At the HSE level, fluorine incorporated on the oxygen sublattice (site 4 of 6) in AgCa₂TeO₆ (space group P1) (1 in 18) shows an electronic density of states near the Fermi level (within about 0.4 eV) of 0.035 states/eV per atom.
According to r²SCAN, the neutral tungsten vacancy (site 2 of 2) in WNb₂TiC₂ (space group Pm) (24-atom cell) has an electronic density of states near the Fermi level (within about 0.4 eV) of 0.554 states/eV per atom.
According to GFN1-xTB (tight binding), a neutral Ge vacancy (site 10 of 13) in SnGe13C2 (space group Cm) (48-atom cell) has an electronic density of states near the Fermi level (within about 0.4 eV) of 0.219 states/eV per atom.
At the r²SCAN level, As substituting for P (site 2 of 2) in Sc8P3S4 (space group C2/m) (1 in 6) shows an electronic density of states near the Fermi level (within about 0.4 eV) of 0.404 states/eV per atom.
According to r²SCAN, a neutral iron-on-copper antisite defect in CuPt₆Fe (space group Fm-3m) (32-atom cell) (remark: not the ground state) has an electronic density of states near the Fermi level (within about 0.4 eV) of 0.764 states/eV per atom, a spin polarisation in the vicinity of the Fermi level of -10.48 % and a largest on-site spin moment of 3.595 μ_B.
At the HSE12s level, Ir₂NbTiCa (space group I-4m2) shows an electronic density of states near the Fermi level (within about 0.4 eV) of 0.518 states/eV per atom.
According to r²SCAN, a neutral Al vacancy in Ti4AlSiN2 (space group P-6m2) (32-atom cell) has an electronic density of states near the Fermi level (within about 0.4 eV) of 0.530 states/eV per atom.
According to HSE, tin incorporated on the titanium sublattice (14-fold site) in In₂Ti₆N (space group P4/mmm) (16.7% Sn) has an electronic density of states near the Fermi level (within about 0.4 eV) of 0.676 states/eV per atom.
At the HSE level, iridium incorporated on the ruthenium sublattice in In₃RuBa (space group R-3m) (1 in 7) shows an electronic density of states near the Fermi level (within about 0.4 eV) of 0.462 states/eV per atom.
At the GGA-PBEsol level, Ru substituting for In (6-fold site) in Pt2In3 (space group P-3m1) (1 in 18) shows an electronic density of states near the Fermi level (within about 0.4 eV) of 0.412 states/eV per atom.
At the r²SCAN level, a neutral aluminum-on-iridium antisite defect in Al₃Ir₂La (space group Cmcm) (24-atom cell) shows an electronic density of states near the Fermi level (within about 0.4 eV) of 0.426 states/eV per atom.
At the r²SCAN level, Ta3W2Mo2P7 (space group P3m1) shows an electronic density of states near the Fermi level (within about 0.4 eV) of 0.339 states/eV per atom.
At the mBEEF level, neutral interstitial hydrogen in Sc₈As₃Te₃Se (space group R-3m) (30-atom cell) shows an electronic density of states near the Fermi level (within about 0.4 eV) of 0.531 states/eV per atom.
According to HSEsol, gallium incorporated on the germanium sublattice (site 2 of 3) in Ni₆ZrGe₆ (space group P-31m) (1 in 18) has an electronic density of states near the Fermi level (within about 0.4 eV) of 0.432 states/eV per atom.
According to r²SCAN, the neutral aluminum vacancy (site 1 of 3) in Al₅Ti₂ (space group P-1) (28-atom cell) has an electronic density of states near the Fermi level (within about 0.4 eV) of 0.610 states/eV per atom.
According to r2SCAN+rVV10, molybdenum incorporated on the ruthenium sublattice in Ru₂Lu₂O₇ (space group Fd-3m) (1 in 8) has an electronic density of states near the Fermi level (within about 0.4 eV) of 0.219 states/eV per atom, a spin polarisation in the vicinity of the Fermi level of -90.48 %, a total spin magnetic moment of the cell of 14 μ_B and a largest on-site spin moment of 1.294 μ_B.
According to vdW-DF2, a neutral Co vacancy in BaFeCoP2 (space group I-4m2) (25-atom cell) has an electronic density of states near the Fermi level (within about 0.4 eV) of 0.680 states/eV per atom.
According to r2SCAN+rVV10, S substituting for Cl (site 4 of 4) in W2NCl8 (space group P-1) (1 in 24) (remark: doubtful: the average over energy may be far from the value at the Fermi level itself, and can even change the other way) has an electronic density of states near the Fermi level (within about 0.4 eV) of 0.383 states/eV per atom.
According to rev-vdW-DF2, beryllium incorporated on the cobalt sublattice in C15 Co₂Nb (1 in 16) has an electronic density of states near the Fermi level (within about 0.4 eV) of 1.451 states/eV per atom.
At the r²SCAN level, iron incorporated on the cobalt sublattice in CoS (space group P-3m1) (1 in 18) shows an electronic density of states near the Fermi level (within about 0.4 eV) of 0.633 states/eV per atom.
According to PBEsol+SOC, Mn₄UP₂ (space group P4₂/mnm) has an electronic density of states near the Fermi level (within about 0.4 eV) of 1.483 states/eV per atom.
According to HSE12, Ni₃Sc₂Si (space group P6₃/mmc) has an electronic density of states near the Fermi level (within about 0.4 eV) of 0.342 states/eV per atom.
At the LDA level, a neutral selenium-on-copper antisite defect in In₂CuS₂Se₂ (space group C2) (35-atom cell) shows an electronic density of states near the Fermi level (within about 0.4 eV) of 0.479 states/eV per atom.
According to r2SCAN+D3(BJ), antimony incorporated on the selenium sublattice (site 4 of 7) in VMo₃Se₇Te (space group P3m1) (1 in 21) has an electronic density of states near the Fermi level (within about 0.4 eV) of 0.216 states/eV per atom, a spin polarisation in the vicinity of the Fermi level of -12.57 %, a total spin magnetic moment of the cell of 3.542 μ_B and a largest on-site spin moment of 1.213 μ_B.